transition-state theory on HSE06-D3(BJ)//r²SCAN+rVV10 predicts that the reaction Mo(cht)(CO)3 → Mo(cht)(CO)2* + CO (Mo(cht)(CO)3 = tricarbonyl(cycloheptatriene)molybdenum) at a full inhibitor layer of (dimethylamino)trimethylsilane (bound by SiMe3(NMe2) + H* → SiC3H9* + C2H7N; 2.8 per nm²) on amorphous SiO2 with 4.1 OH per nm² (1.45 nm² cell, gas at 10 Pa) (remark: not checked against measurements; a spectator ligand has slipped on or left its metal; from a constrained structure, not a true saddle; one patch of a glass that a learned potential made; the slab has a lower form; with estimated vibrations) has a log10 of the site-normalized net reaction rate in s⁻¹ at 150 °C, with competing channels neglected of -29.8, a log10 of the site-normalized net reaction rate in s⁻¹ at 250 °C, with competing channels neglected of -24.4 and a log10 of the site-normalized net reaction rate in s⁻¹ at 350 °C, with competing channels neglected of -20.6.
scalar-relativistic ωB97M-V predicts that the Zr + Pb system (two neutral atoms in free space) (lowest electronic state found, relative to the separate atoms) (remark: not checked against measurements; lacks spin-orbit coupling, which matters here) has a pair potential V(r) at r = 1.8 Å of 11.50 eV, a pair potential V(r) at r = 2 Å of 4.138 eV, a pair potential V(r) at r = 2.2 Å of 0.694 eV, a pair potential V(r) at r = 2.4 Å of -0.737 eV and a pair potential V(r) at r = 2.6 Å of -1.456 eV.
r²SCAN+rVV10 gives the etch step HF(g) → F (on 1 Al) + H (on 3 Al) (HF breaking its H-F bond) on (111)-oriented aluminum with a clean surface (1.10 nm² cell) a r(F-H) at the TS, bond broken of 1.14 Å and a lower bound on the imaginary-mode wavenumber of the transition state of 909 cm⁻¹.
rev-vdW-DF2//r²SCAN+rVV10 predicts that the reaction Ru(chd)(CO)3 → Ru(chd)(CO)2* + CO* (Ru(chd)(CO)3 = tricarbonyl(1,3-cyclohexadiene)ruthenium) on bare Mo(110) (1.12 nm² cell) (remark: not checked against measurements) has an E(adsorbed products) − E(separated reactants) of -5.16 eV.
r2SCAN gives the 14 O atoms (those within 4 Å of the defect) at an O vacancy holding one H (charge -1; as H on metal; the missing O was bonded to 2 Ga and 1 Zn; nearest metals Ga at 1.3 Å, Ga at 2.0 Å, Zn at 2.1 Å, Ga at 3.1 Å and Ga at 3.3 Å) in Ga-Zn-O in the amorphous phase (Ga:Zn at. ratio 2:1) (remark: not checked against measurements; a learned potential made the glass; metals trap two of the electrons, and in HSE06 such forms are almost never as stable as charge +1; without the cell's charged background, about 0.2 eV higher per unit of positive charge) a mean initial-state O 1s core-level shift (CLS) in binding energy vs. the same atoms without the defect of -0.08 eV.
PBE0-D3(BJ)//ωB97X-D3(BJ) predicts that the homogeneous gas-phase silylation step AlH(CH3)2 + SiH4 → AlH(SiH3)(CH3) + CH4 (remark: not checked against measurements) has a reaction enthalpy ΔH_r (298 K) of -11.6 kJ/mol.
harmonic transition-state theory on rev-vdW-DF2 predicts that the reaction Ru(PhEt)(chd)* → Ru(PhEt)* + chd* on Ru(0001) precovered with 1.3 PhEt per nm² (1.59 nm² cell, PhEt: ethylbenzene, chd: 1,3-cyclohexadiene) (remark: this method missed its lab check on clean surfaces' barriers; the path may rise further; any barrier to entering the layer is left out; only an estimate, as no saddle converged; may be too fast, as any rise to the separated fragments isn't counted) has a log10 of the reactive sticking coefficient at 300 °C, neglecting site blocking by the layer of -1.7.
HSE06 gives N_O-V_Ga in beta-gallia (space group #12) (in its lowest form at each charge) (remark: not checked against measurements) an algebraically smallest eigenvalue of P_ij, the elastic dipole tensor, in the +4 charge state with E_F at the valence-band edge (positive if the crystal expands) of 2.3 eV, a median eigenvalue of P_ij for q = +4 and E_F = E_v (positive = lattice expansion) of 4.7 eV and a largest principal value of the elastic dipole tensor in charge state +4 with the Fermi level at the VBM (positive for lattice expansion) of 9.0 eV.